MoNi4 [I4/m], (100) surface, 11.3 Å film / hybrid DFT (HSE06) (remark: doubtful: it includes the strain energy of another functional's geometry) / E_surf: 2.93 J/m2
MgCu9In2 [C2/m, No. 12], neutral Cu-site vacancy (V_Cu) (site 2 of 3), relative to the pure elements, supercell of 36 atoms / hybrid DFT (HSE06) (remark: doubtful: it includes the strain energy of another functional's geometry) / formation energy E_f: 0.77 eV
ordered In0.2Ga0.8P0.2Sb0.8 [R3m, No. 160], (11-20) face, 4.3-Å-thick slab / hybrid DFT (HSE06) / E_vac − E_CBM: 3.62 eV
Lu2VBiO8 [I-4] / DFT (PBEsol) / orientationally averaged electronic relative permittivity ε_r,∞: 5.956 / n_avg (long-wavelength limit, mean over directions): 2.441
Al2SSe2 [I41md, No. 109], As incorporated on the S sublattice (As_S), sublattice concentration 1/6 / r2SCAN+rVV10 / substitution energy: 2.47 eV
Ta2S3 [P21/m], (110) surface, 11.4 Å film / DFT (r2SCAN) / IP: 3.43 eV
YCuSTe [P21/c, No. 14], (100) face, 12.4-Å-thick slab / MS1 / E_vac − E_CBM: 3.43 eV
CaSnAs2O8 [C2/m, No. 12], neutral As-site vacancy (V_As), relative to the pure elements, supercell of 48 atoms / DFT (r2SCAN) / formation energy E_f: 8.45 eV